{"compound": "amorphous indium zinc oxide with an atomic In:Zn ratio of 1:2", "system": "O atom (bonded to 2 In and 2 Zn; 3.29 Å from the defect) at an O vacancy holding one H (charge +1; as H on metal; the missing O was bonded to 4 Zn; nearest metals Zn at 1.8 Å, Zn at 1.8 Å, Zn at 2.0 Å, Zn at 2.4 Å and Zn at 3.1 Å)", "method": "DFT-r2SCAN", "remark": "not checked against measurements; a learned potential made the glass; without the cell's charged background, about 0.2 eV higher per unit of positive charge; with the core hole its sign may differ", "initial-state O 1s binding-energy shift (relative to its element's mean in the defect-free film) [eV]": -0.04, "initial-state O 1s binding-energy shift (relative to the same atom without the defect) [eV]": 0.00}
{"compound": "amorphous multicomponent oxide with In, Ga and Zn cations in a mole ratio of 1:3:6", "system": "O atom (bonded to 3 Zn; 3.77 Å from the defect) at an O vacancy (charge 0; the missing O was bonded to 1 Ga and 3 Zn; nearest metals Ga at 1.6 Å, Zn at 1.6 Å, Zn at 2.1 Å, Zn at 2.4 Å and Ga at 3.4 Å)", "method": "DFT-r2SCAN", "remark": "not checked against measurements; a learned potential made the glass; with the core hole its sign may differ", "initial-state O 1s binding-energy shift (relative to its element's mean in the defect-free film) [eV]": -0.53, "initial-state O 1s binding-energy shift (relative to the same atom without the defect) [eV]": 0.30}